DFT results

A Ga atom (bonded to 4 O; 3.82 Å from the defect) at interstitial H (charge -1; as H on metal; nearest metals In at 1.7 Å, In at 3.0 Å, Ga at 3.2 Å, In at 3.3 Å and Zn at 3.6 Å) in low-density amorphous structure of InGaZnO4 at 4.75 grams per cubic centimetre was studied in LAK on r2SCAN geometries (remark: such values missed their lab check; a learned potential made the glass; usually not the lowest form at this charge), where its ⁷¹Ga quadrupole coupling constant (C_Q) equals 14.6 MHz.